When an O atom (in C5H7O2; bonded to C, and to Si of the surface; O-C 1.27 Å, O-surface Si 1.92 Å) of reacted acetylacetone (enol) (split into C5H7O2 (on Si) and H (on O)) on dehydrated a-SiO2 (strained, exposed Si sites, 1.4 free OH nm⁻²) (θ = 0.69 nm⁻²) is calculated with HSE06 ΔSCF on r2SCAN+rVV10 geometries (remark: its lab check passed, but had no case like this; one small patch, and a learned potential made the glass; the surface is metastable, as it has a lower form; other products may be lower), the core-level O 1s binding energy (from the vacuum level of the adsorbate-free surface, calibrated to one measured line) is 538.45 eV and the core-level O 1s binding-energy shift (relative to the substrate's own line) is 0.29 eV.